DFT results

At the RPBE on rescaled rev-vdW-DF2 geometries level, B in place of one Si atom 4.9 Å below the Ni/Si-terminated NiSi(111) surface (axes b < a < c) (remark: the same calculation in rev-vdW-DF2 missed its lab check on pure metals) shows a substitution energy (B taken from gaseous BH3 minus 3/2 H2, Si returned to solid Si) of 0.51 eV.
At the BEEF-vdW on rescaled rev-vdW-DF2 geometries level, Hf substituting for one Si atom at a depth of 6.1 Å in Si-terminated CoSi₂(111) (remark: the same calculation in rev-vdW-DF2 missed its lab check on pure metals; the thin clean slab is slightly more stable with its upper planes slid) shows a substitution energy (Hf taken from solid Hf, Si returned to solid Si) of 0.45 eV.
According to RPBE on rescaled rev-vdW-DF2 geometries, Mo(111) with one Mo atom 2.5 Å below the surface replaced by Si (remark: the same calculation in rev-vdW-DF2 missed its lab check on pure metals; run without spin, though it may be magnetic) has a substitution energy (Si taken from solid Si, Mo returned to solid Mo) of -0.05 eV and a segregation energy (from the like site 5.2 Å deep, negative if this site is favored) of 0.03 eV.
At the rev-vdW-DF2 level, Ta in place of one Cu atom 3.6 Å below the Cu(100) surface (remark: this method missed its lab check on pure metals) shows a substitution energy (Ta taken from solid Ta, Cu returned to solid Cu) of 1.19 eV and a segregation energy (from the like site 5.4 Å deep, negative if this site is favored) of 0.11 eV.
At the r²SCAN+rVV10 on rescaled rev-vdW-DF2 geometries level, one nitrogen atom replacing a host atom in the outermost atomic plane of the stepped (211) face of rhodium (N moves off-site on relaxation) (remark: the same calculation in rev-vdW-DF2 missed its lab check on pure metals; the slab may have a lower magnetic state; metastable, as the impurity lies lower away from the site) shows a substitution energy (N taken from gaseous NH3 minus 3/2 H2, Rh returned to solid Rh) of 0.88 eV and a segregation energy (from the like site 4.5 Å deep, negative if this site is favored) of -2.81 eV.
At the BEEF-vdW on rescaled rev-vdW-DF2 geometries level, Mo substituting for one Al atom at a depth of 5.8 Å in Al-terminated RuAl(100) (remark: the same calculation in rev-vdW-DF2 missed its lab check on pure metals) shows a substitution energy (Mo taken from solid Mo, Al returned to solid Al) of 0.67 eV.
At the rev-vdW-DF2 level, the IrAl(110) slab with one N atom substituted at the Ir site 2.3 Å below its Al/Ir-terminated surface (N moves off-site on relaxation) (remark: this method missed its lab check on pure metals) shows a substitution energy (N taken from gaseous NH3 minus 3/2 H2, Ir returned to solid Ir) of 3.26 eV and a segregation energy (from the like site 4.4 Å deep, negative if this site is favored) of -0.37 eV.
At the RPBE on rescaled rev-vdW-DF2 geometries level, C_Si in PtSi(011) (Si-terminated, top-plane site) (shortest axis b, longest axis c) (remark: the same calculation in rev-vdW-DF2 missed its lab check on pure metals; metastable, as the impurity lies lower away from the site) shows a substitution energy (C taken from gaseous CH4 minus 2 H2, Si returned to solid Si) of 4.89 eV and a segregation energy (from the like site 5.1 Å deep, negative if this site is favored) of -0.13 eV.
At the BEEF-vdW on rescaled rev-vdW-DF2 geometries level, H in place of one Al atom in the top plane of the Al/Sc-terminated Al3Sc(111) surface (H sits at the side of the vacancy, whose formation is included) (remark: the same calculation in rev-vdW-DF2 missed its lab check on pure metals; metastable, as the impurity lies lower away from the site) shows a substitution energy (H taken from gaseous ½ H2, Al returned to solid Al) of 0.76 eV and a segregation energy (from the like site 4.9 Å deep, negative if this site is favored) of -1.03 eV.
According to r²SCAN+rVV10 on rescaled rev-vdW-DF2 geometries, In substituting for one Si atom at a depth of 4.2 Å in Si-terminated TaSi₂(101̄2) (remark: the same calculation in rev-vdW-DF2 missed its lab check on pure metals) has a substitution energy (In taken from gaseous InH3 minus 3/2 H2, Si returned to solid Si) of -0.07 eV.
According to BEEF-vdW on rescaled rev-vdW-DF2 geometries, stepped Ru(101̄5) with one Ru atom at a depth of 0.8 Å replaced by Cu (remark: the same calculation in rev-vdW-DF2 missed its lab check on pure metals) has a substitution energy (Cu taken from solid Cu, Ru returned to solid Ru) of 0.13 eV and a segregation energy (from the like site 3.9 Å deep, negative if this site is favored) of -0.67 eV.
According to BEEF-vdW on rescaled rev-vdW-DF2 geometries, Ge substituting for one Al atom at a depth of 5.3 Å in Al-terminated Al₃Ta(110) (remark: the same calculation in rev-vdW-DF2 missed its lab check on pure metals) has a substitution energy (Ge taken from solid Ge, Al returned to solid Al) of 0.63 eV.
At the RPBE on rescaled rev-vdW-DF2 geometries level, N substituting for one Si atom at a depth of 0.4 Å in Si-terminated NbSi₂(101̄2) (N moves off-site on relaxation) (remark: the same calculation in rev-vdW-DF2 missed its lab check on pure metals) shows a substitution energy (N taken from gaseous NH3 minus 3/2 H2, Si returned to solid Si) of 1.31 eV and a segregation energy (from the like site 4.1 Å deep, negative if this site is favored) of -2.14 eV.
At the r²SCAN+rVV10 on rescaled rev-vdW-DF2 geometries level, stepped Ir(211) with one Ir atom at a depth of 0.7 Å replaced by Cu (remark: the same calculation in rev-vdW-DF2 missed its lab check on pure metals) shows a substitution energy (Cu taken from solid Cu, Ir returned to solid Ir) of 0.02 eV and a segregation energy (from the like site 4.6 Å deep, negative if this site is favored) of -0.51 eV.
At the r²SCAN+rVV10 on rescaled rev-vdW-DF2 geometries level, the (0001) face of titanium with one nitrogen atom incorporated substitutionally in its first atomic layer (N moves off-site on relaxation) (remark: the same calculation in rev-vdW-DF2 missed its lab check on pure metals; magnetic, but relaxed without spin) shows a substitution energy (N taken from gaseous NH3 minus 3/2 H2, Ti returned to solid Ti) of -1.93 eV and a segregation energy (from the like site 4.5 Å deep, negative if this site is favored) of -1.45 eV.
According to BEEF-vdW on rescaled rev-vdW-DF2 geometries, In in place of one Co atom 4.1 Å below the Al/Co-terminated CoAl(110) surface (remark: the same calculation in rev-vdW-DF2 missed its lab check on pure metals) has a substitution energy (In taken from gaseous InH3 minus 3/2 H2, Co returned to ferromagnetic solid Co) of 1.69 eV.
According to RPBE on rescaled rev-vdW-DF2 geometries, N in place of one Si atom 2.7 Å below the Si-terminated hexagonal MoSi2(10-11) surface (N moves off-site on relaxation) (remark: the same calculation in rev-vdW-DF2 missed its lab check on pure metals) has a substitution energy (N taken from gaseous NH3 minus 3/2 H2, Si returned to solid Si) of 2.99 eV and a segregation energy (from the like site 4.5 Å deep, negative if this site is favored) of -1.06 eV.
At the RPBE on rescaled rev-vdW-DF2 geometries level, F in place of one Si atom 5.4 Å below the Si-terminated C49-TiSi2(021) surface (axes a < c < b) (remark: the same calculation in rev-vdW-DF2 missed its lab check on pure metals; the real surface would probably be partly covered by its own adatoms) shows a substitution energy (F taken from gaseous HF minus ½ H2, Si returned to solid Si) of 1.97 eV.
According to r²SCAN+rVV10 on rescaled rev-vdW-DF2 geometries, W(110) with one W atom 2.2 Å below the surface replaced by N (N moves off-site on relaxation) (remark: the same calculation in rev-vdW-DF2 missed its lab check on pure metals) has a substitution energy (N taken from gaseous NH3 minus 3/2 H2, W returned to solid W) of 2.93 eV and a segregation energy (from the like site 4.4 Å deep, negative if this site is favored) of -0.38 eV.
At the r²SCAN+rVV10 on rescaled rev-vdW-DF2 geometries level, C in place of one Al atom in the top plane of the Al-terminated θ-CuAl2(001) surface (C relaxes off the site) (remark: the same calculation in rev-vdW-DF2 missed its lab check on pure metals) shows a substitution energy (C taken from gaseous CH4 minus 2 H2, Al returned to solid Al) of 3.17 eV and a segregation energy (from the like site 4.7 Å deep, negative if this site is favored) of -0.59 eV.
At the RPBE on rescaled rev-vdW-DF2 geometries level, Ta substituting for one Co atom at a depth of 3.0 Å in Co/Si-terminated CoSi(100) (remark: the same calculation in rev-vdW-DF2 missed its lab check on pure metals; the clean slab may be magnetic) shows a substitution energy (Ta taken from solid Ta, Co returned to ferromagnetic solid Co) of 1.98 eV.
At the r²SCAN+rVV10 on rescaled rev-vdW-DF2 geometries level, substitutional Ti on the Si site 3.1 Å below the Ni-terminated δ-Ni₂Si(100) surface (shortest axis b, longest axis c) (remark: the same calculation in rev-vdW-DF2 missed its lab check on pure metals; the clean slab may be magnetic) shows a substitution energy (Ti taken from solid Ti, Si returned to solid Si) of 0.72 eV.
At the RPBE on rescaled rev-vdW-DF2 geometries level, As in place of one Al atom 4.3 Å below the Al/Rh-terminated RhAl(110) surface (remark: the same calculation in rev-vdW-DF2 missed its lab check on pure metals) shows a substitution energy (As taken from gaseous AsH3 minus 3/2 H2, Al returned to solid Al) of 2.23 eV.
At the RPBE on rescaled rev-vdW-DF2 geometries level, Cl_Zr in ZrSi₂(021) (Si-terminated, site depth 4.6 Å) (axes c < a < b, Cl relaxes off the site) (remark: the same calculation in rev-vdW-DF2 missed its lab check on pure metals) shows a substitution energy (Cl taken from gaseous HCl minus ½ H2, Zr returned to solid Zr) of 5.76 eV.
At the BEEF-vdW on rescaled rev-vdW-DF2 geometries level, Mg in place of one Si atom 1.5 Å below the Si-terminated IrSi(011) surface (axes b < a < c) (remark: the same calculation in rev-vdW-DF2 missed its lab check on pure metals) shows a substitution energy (Mg taken from solid Mg, Si returned to solid Si) of 1.65 eV.
According to BEEF-vdW on rescaled rev-vdW-DF2 geometries, Ga substituting for one Al atom at a depth of 2.1 Å in Al/Ni-terminated NiAl(110) (remark: the same calculation in rev-vdW-DF2 missed its lab check on pure metals) has a substitution energy (Ga taken from gaseous GaH3 minus 3/2 H2, Al returned to solid Al) of -0.75 eV and a segregation energy (from the like site 4.2 Å deep, negative if this site is favored) of 0.00 eV.
According to RPBE on rescaled rev-vdW-DF2 geometries, substitutional B at the W site 1.2 Å below the Si-terminated (112) surface of tetragonal WSi₂ (B moves off-site on relaxation) (remark: the same calculation in rev-vdW-DF2 missed its lab check on pure metals; metastable, as a structure with a displaced host atom lies lower) has a substitution energy (B taken from gaseous BH3 minus 3/2 H2, W returned to solid W) of 2.79 eV and a segregation energy (from the like site 5.1 Å deep, negative if this site is favored) of -0.80 eV.
According to PBEsol on r²SCAN geometries, substitutional rhodium on an tantalum site in a-Ta₄N₅ (mean of the per-site values) (remark: not checked against measurements; a learned potential made the glass) has a substitution energy (against bulk Rh and bulk Ta) of 2.09 eV.
According to RPBE on rescaled rev-vdW-DF2 geometries, Al_Si in CsCl-type RuSi(110) (Ru/Si termination, site depth 4.2 Å) (remark: the same calculation in rev-vdW-DF2 missed its lab check on pure metals) has a substitution energy (Al taken from solid Al, Si returned to solid Si) of -0.44 eV.
At the RPBE on rescaled rev-vdW-DF2 geometries level, C_Mo in Mo₃Si(110) (Si-terminated, site depth 1.5 Å) (C moves off-site on relaxation) (remark: the same calculation in rev-vdW-DF2 missed its lab check on pure metals) shows a substitution energy (C taken from gaseous CH4 minus 2 H2, Mo returned to solid Mo) of 4.07 eV and a segregation energy (from the like site 4.1 Å deep, negative if this site is favored) of -0.40 eV.
At the r²SCAN+rVV10 on rescaled rev-vdW-DF2 geometries level, the (110) face of tantalum with one sulfur atom incorporated substitutionally in its first atomic layer (S moves off-site on relaxation) (remark: the same calculation in rev-vdW-DF2 missed its lab check on pure metals) shows a substitution energy (S taken from gaseous H2S minus H2, Ta returned to solid Ta) of -2.21 eV and a segregation energy (from the like site 4.6 Å deep, negative if this site is favored) of -2.40 eV.
At the rev-vdW-DF2 level, O in place of one N atom 0.8 Å below the N-terminated ε-TaN(10-11) surface (remark: this method missed its lab check on pure metals) shows a substitution energy (O taken from gaseous H2O minus H2, N returned to gaseous NH3 minus 3/2 H2) of -0.30 eV and a segregation energy (from the like site 4.8 Å deep, negative if this site is favored) of -0.83 eV.